1. cubic CaLaAuZn(110) slab in F-43m, 10.3 Å film: r2SCAN+SOC work function Φ 2.94 eV
2. tetragonal VSiTe in P4/nmm, nanosheet, 3 layers: r2SCAN+D3(BJ) work function Φ 4.55 eV
3. rhombohedral ordered In0.75Al0.25N(11-20) slab in R-3m, 4.8 Å film: HSE06 hybrid DFT (remark: doubtful) work function Φ 4.63 eV
4. FeRh2Al8, (001) film, about 11 Å thick (on the ordered crystal's own axes), with Ga for the outermost Al: r2SCAN meta-GGA (remark: doubtful) work function Φ 4.55 eV
5. orthorhombic Fe5B2(100) slab in Cmmm, 5.8 Å film: HSE06 hybrid DFT work function Φ 4.07 eV
6. rhombohedral YRh4Ga2Al(10-10) slab in R-3m, 3.7 Å film: DFT (PBEsol) work function Φ 4.07 eV
7. cubic MgTiIrGa(110) slab in F-43m, 6.6 Å film: HSE06 hybrid DFT work function Φ 3.97 eV
8. rhombohedral Ti3MoC3N(11-20) slab in R3m, 4.5 Å film: HSE06 hybrid DFT work function Φ 3.97 eV
9. monoclinic Sc4Ni2GaGe4(110) slab in C2/m, 11.4 Å film: HSE12s work function Φ 3.37 eV
10. tetragonal HfZrTa2Si2(100) slab in I4mm, 5.7 Å film: r2SCAN+SOC work function Φ 3.97 eV
11. hexagonal BeHfSi(11-20) slab in P63/mmc, 7.4 Å film: DFT-LDA work function Φ 4.84 eV
12. rhombohedral GeSbTe3 in R3m, nanosheet, 2 layers: r2SCAN+rVV10 (remark: doubtful) work function Φ 4.97 eV
13. Sc3MnC3 in Cmcm, (001) surface, 9.3 Å film: DFT (PBEsol) work function Φ 3.66 eV
14. rhombohedral ScMoO2(10-10) slab in R-3m, 3.5 Å film: HISS work function Φ 4.04 eV
15. ScHfIrPd in F-43m, (110) surface, 9.2 Å film: HSE06 hybrid DFT work function Φ 3.86 eV
16. tetragonal CrNiN2(110) slab in I-42d, 6.1 Å film: r2SCAN meta-GGA (remark: doubtful) work function Φ 5.37 eV